Calculated properties

When a substitutional Ni dopant in cubic diamond (C) (charge 0, spin 1, about C3v symmetry, nucleus: Ni with 4 C at 1.76 to 1.77 Å, part of the defect and with the most spin) is calculated with r²SCAN on HSE06 geometries (remark: not checked against measurements), the CQ(⁶¹Ni) is 76.7 MHz.
We ran HSE06 on r²SCAN geometries on a Ga atom (bonded to 4 O; 2.77 Å from the defect) at interstitial H (charge +1; as a hydroxyl; nearest metals Zn at 2.3 Å, Zn at 2.5 Å, Zn at 2.5 Å, Zn at 2.6 Å and Ga at 2.8 Å) in a-In–Ga–Zn–O with cation ratio In:Ga:Zn = 2:1:3 (remark: such values missed their lab check; a learned potential made the glass) and found that its ⁷¹Ga quadrupole coupling constant (C_Q) is 17.5 MHz.
We ran HSE06 hybrid DFT on an O atom (bonded to 1 Si at 1.64 Å, 1 In at 2.11 Å and 1 Zn at 2.18 Å; 2.9 Å from the defect's centre; 0.4 Å into the amorphous InGaZnO4 from the interface) at N on O's site with added H (charge 0; 0.6 Å into the amorphous InGaZnO4 from the interface) in a stack of model 2 of the amorphous SiO2/amorphous InGaZnO4 heterostructure (remark: one small model of the interface) and found that its IAO partial charge on O in the ground state is -0.98 e.
When a C atom (in C2H5Zn; bonded to 2 H, C and Zn) of the adsorbed product of the step O-H* + ZnEt2 → O-ZnEt* + C2H6 on chlorine-passivated α-Al2O3(0001), 5.1 terminal Cl + 5.1 bridging OH per nm² (coverage 0.73 per nm²) is calculated with r²SCAN ΔSCF on r²SCAN+rVV10 geometries (remark: its lab check passed, but had no case like this; the product may have lower forms), the binding energy Eb of the carbon 1s level with respect to the vacuum level of the surface without adsorbates (calibrated to one measured line) is 289.59 eV.
We ran r²SCAN on r²SCAN+rVV10 geometries on reacted ZrCp(NMe2)3 (split into C9H17N2Zr (on Si and Ti) and C2H6N (on Ti)) on clean C54-TiSi2(001) (coverage 0.64 per nm²) (remark: the thin slab distorts; the surface is metastable, as it has a lower form; other products may be lower) and found that its WF after adsorption is 3.32 eV.
When an ordered monolayer of the aminosilane C16H34F3NSi (O-H* + R-SiMe2(NMe2) → O-SiMe2R* + HNMe2, R = 12,12,12-trifluorododecyl) on 4H-SiC(0001):OH, with a 1:1 ratio of OH to top-layer Si atoms (2.44 molecules per nm², 1 per cell) is calculated with rev-vdW-DF2 (remark: on the hexagonally stacked one of this polytype's two terraces), the number of tail bonds in the gauche conformation is 1 per cell, the mean count of surface attachment bonds is 1 per molecule and the Si(molecule)–O(surface) bond length is 1.68 Å.
We ran optB88-vdW//rev-vdW-DF2 on the reaction Si2Cl6* → 2 SiCl3* on Ni-terminated δ-Ni2Si(100) (axes b < a < c) precovered with 1.9 PF3 per nm² (1.05 nm² cell) (remark: not checked against measurements) and found that its reaction energy with each species adsorbed separately is -2.04 eV.
We ran r²SCAN-D4//rev-vdW-DF2 on solid Mn(C10H27Si3)(C9H21Si2) (C10H27Si3 has SMILES C[Si](C)(C)[C-]([Si](C)(C)C)[Si](C)(C)C, C9H21Si2 has SMILES C[Si](C)(C)C=C[CH-][Si](C)(C)C) (molecular crystal, space group P-1, 2 formula units per primitive cell) (remark: the same calculation in rev-vdW-DF2 missed its lab check on differences between like compounds) and found that its static sublimation energy without vibrational contributions is 122.2 kJ/mol, its Δ_subH at 298 K is 119.1 kJ/mol and its D4 dispersion contribution to the static sublimation energy is 92.7 kJ/mol.
When a Zn atom (neighbours O at 1.89, 2.00, 2.02 and 2.03 Å; nearest metal Zn at 2.76 Å; 5.36 Å from the defect) at an O vacancy holding one H (charge 0; as H on metal; the missing O was bonded to 2 In and 2 Zn; nearest metals In at 1.9 Å, Zn at 2.2 Å, In at 2.3 Å, Zn at 2.3 Å and In at 3.3 Å) in amorphous In-Ga-Zn oxide (In:Ga:Zn = 4:2:3) is calculated with HSE06 on r²SCAN geometries (remark: a learned potential made the glass; this form is never the stable one in HSE06), the spin-up minus spin-down s-electron count in the atomic PAW sphere is 0.002 electrons, the p-orbital spin population in the atom's PAW sphere is 0.001 electrons and the l = 2 spin population in the atom's PAW augmentation sphere is 0.001 electrons.
We ran rev-vdW-DF2 on the reaction SiH4* → SiH3* + H* on Si-terminated tetragonal WSi2(112) precovered with 14.5 O per nm² (1.24 nm² cell) (remark: this method missed its lab check on clean surfaces' barriers; the surface itself rearranges; the layer rearranges into a lower form than its reference; the layer has a lower arrangement that the search missed; the barrier may be too high, as the path starts above the reactants' lowest state; the layer rearranges into a higher form than its reference, and a lower one may exist; may include a further rebuilding of the surface) and found that its reverse activation energy relative to the separately adsorbed products is 2.23 eV.
We ran r2SCAN meta-GGA on an In atom (bonded to 6 O; 3.55 Å from the defect) at interstitial H (charge +1; as a hydroxyl; nearest metals In at 2.7 Å, In at 2.7 Å, In at 2.8 Å, Ga at 3.0 Å and Ga at 3.4 Å) in a-InGaO (In:Ga = 1:1) (remark: such values missed their lab check, which had only other elements; a learned potential made the glass) and found that its ¹¹⁵In nuclear quadrupole coupling constant (C_Q) is -395 MHz and its quadrupole asymmetry parameter η is 0.08.
We ran r2SCAN meta-GGA on a free-standing [111] nanowire (d = 0.42 nm) of TaN in Fm-3m (10 atoms per repeat, as Ta5N5) (remark: not checked against measurements) and found that its energy per atom relative to the bulk crystal at 0 K is 1.605 eV atom⁻¹ and its (E − E_bulk)/A at 0 K (A the nominal surface area) is 2.55 J m⁻².
We ran HISS on V_O with added N near the a-Al2O3/a-InGaZnO4 interface (1.4 Å into the amorphous Al2O3 from interface 2) (remark: one site in one model; one charge is only metastable; the passivant doesn't stay bonded at the defect; includes a wider rearrangement of the stack; an unsure charge correction; the same calculation in HSE06 missed its lab check) and found that its trap energy ET − EV for the +4/+3 transition, with respect to the a-InGaZnO4 valence band is 3.69 eV.
When a C–vacancy defect pair (C_{N}–V_{Al}) in wurtzite AlN in P6_3mc (net spin 1 μB at charge -1 and 0 μB at charge -2) is calculated with HSE06 + one-dimensional multiphonon theory (remark: one charge is never the lowest (negative U); from an extrapolated curve; other routes probably dominate; such values missed their lab check badly, and real capture can be far faster), the hole trapping cross-section at 300 K, direct multiphonon mechanism, trap charge -2 before capture is 1.3e-22 cm², the hole trapping cross-section at 150 K, direct multiphonon mechanism, trap charge -2 before capture is 1.3e-22 cm², the hole trapping cross-section at 450 K, direct multiphonon mechanism, trap charge -2 before capture is 2.7e-22 cm², the hole capture coefficient Cp at 300 K by direct multiphonon capture, initial charge state -2 is 1.2e-15 cm³/s and the Ea of the hole-capture cross-section σp(T) around 300 K (initial charge state q = -2) is 0.02 eV.
When Sc migration by the vacancy mechanism in RuSi in Pm-3m (on Si's site, paired with a vacancy of Si) is calculated with r2SCAN meta-GGA, the QTAIM charge of Sc in the ground-state configuration is 1.48 e, the magnetic moment of the scandium atom in the minimum-energy configuration is 0 μB, the defect-induced volume change upon relaxation, lowest-energy state is -0.9 Å³, the minimum Sc-Ru distance in the ground state is 2.58 Å and the minimum Sc-Si distance in the ground state is 2.89 Å.
We ran harmonic transition-state theory on r²SCAN+rVV10//rev-vdW-DF2 on the reaction CH2CCH* + O* → CHCCH* + OH* on Rh(100) (remark: the same calculation in rev-vdW-DF2 missed its lab check on barriers) and found that its log10 of the forward rate coefficient in s⁻¹ per surface site at 200 °C, for unit coverages of the reactants is 1.9, its log10 of the forward rate coefficient in s⁻¹ per surface site at 300 °C, for unit coverages of the reactants is 3.7, its log10 of the forward rate coefficient in s⁻¹ per surface site at 400 °C, for unit coverages of the reactants is 5.1 and its lg(k_rev/s⁻¹) at 300 °C, site-normalised, unit coverages is 4.9.